DFT results

Formula	Symmetry	Case	Theory	Remark	Result
(0001)-oriented C40 tantalum disilicide surface	P6_222, #180	8.8 Å film	r2SCAN+SOC	doubtful: it includes the strain energy of another functional's geometry	surface energy σ 2.50 J m-2
Hf3P2S3	P-62m, #189	-	r²SCAN	-	average volume per atom 19.5 Å3/atom
AgAl3	C2/m	(001) surface, 9.9 Å film	GGA-PBE	-	calculated band-gap energy 0.00 eV
ordered W0.75Mo0.25O3	P4, #75	H(i)[0] defect, 32-atom cell, from the pure elements	GGA-PBEsol	-	E_f 2.30 eV
Mg3SSe2	Imm2	Cu substituting for Mg (next to 1 S and 3 Se), 1 in 15	PET-OMat-S (machine-learned potential)	-	substitution energy 2.75 eV
(010)-oriented HfZrNiP surface	P2_1/m, #11	3.6 Å film	GGA-PBE	-	average nearest-neighbor distance ⟨dNN⟩ 2.433 Å; slab thickness between the outermost nuclei 1.751 Å; minimum distance between any two atoms 2.385 Å
TaNb2WRu2	P4mm, #99	substitutional vanadium impurity at the Ta site, 1 in 4	GGA-PBEsol	-	D(E) averaged from about 0.4 eV below to about 0.4 eV above EF 0.904 states/eV per atom
InAl4	I4/mmm	-	GGA-PBEsol	-	calculated band-gap energy 0.00 eV
Si2C	C2221	(010) surface, 3.7 Å film	r²SCAN	doubtful	vacuum work function 4.63 eV
IrPt	P4/mmm, #123	-	PET-OMat-S (machine-learned potential)	-	alloy formation energy referenced to the Fm-3m phases of platinum and iridium 99.92 meV/atom
(111)-oriented SrBi3 surface	Pm-3m, #221	11.5 Å film	revPBE+D3(BJ)	-	vacuum work function 3.53 eV
GaAl2As3	Imm2	neutral Al interstitial, 30-atom cell, from the pure elements	r2SCAN+D3(BJ)	doubtful: it includes the strain energy of another functional's geometry	E_f 3.87 eV